| formula | space group | system | measured | functional | result |
|---|---|---|---|---|---|
| Ni4TiSiO8 | F-43m, cubic | - | - | r2SCAN | largest spin moment on one atom 1.633 μB |
| MnSiN2 | Pna2_1, orthorhombic | - | - | PBE | largest spin moment on one atom 3.849 μB |
| KMgNiO6I | P312, trigonal | biaxial ε∥ = +1.2%, (0001) plane | - | PBEsol+U | largest spin moment on one atom 1.709 μB |
| Cs2Mn6O7 | P4_2/mnm, tetragonal | - | - | r2SCAN | largest spin moment on one atom 4.470 μB |
| BiVAs2Cl2 | Pm, monoclinic | - | - | HSEsol | largest spin moment on one atom 2.138 μB |
| TaTiV2O8 | Cm, monoclinic | - | - | LDA+U | largest spin moment on one atom 1.725 μB |
| Ti4V2Ag3O13 | C2/m, monoclinic | - | - | r2SCAN | largest spin moment on one atom 1.430 μB |
| CuZn2O3 | R3, rhombohedral | under 5 GPa | - | PBEsol | largest spin moment on one atom 0.462 μB |
| NiBr2 | P-3m1, trigonal | - | NiBr2 (CdCl2 type, R-3m): ordered moment = 2 μB (for Ni) | HSEsol | largest spin moment on one atom 1.570 μB |
| KNiGa3O6 | P-1, triclinic | - | - | r2SCAN | largest spin moment on one atom 1.690 μB |
| GdMn2GeC | Cmcm | - | - | PBE+U | largest spin moment on one atom 6.910 μB |
| FeCoGeSi | P2_1, monoclinic | biaxial ε∥ = +1.5%, (001) plane | - | PBE | largest spin moment on one atom 0.801 μB; energy relative to the unstrained cell 5.017 meV/atom; mean in-plane stress, positive in tension 4.449 GPa |